HSE06+D3 predicts that β-cuprous mercuric iodide has a ΔH$_{f}$ of -0.31 eV/atom.
r²SCAN+rVV10 gives tetragonal barium dioxide in I4/mmm (no spin) a crystallographic density D$_{x}$ of 5.74 g/cm^3 and an atomization energy per atom of 4.81 eV/atom. Experimentally, BaO2 (tetragonal, I4/mmm) has a density of 5.43 g/cm³.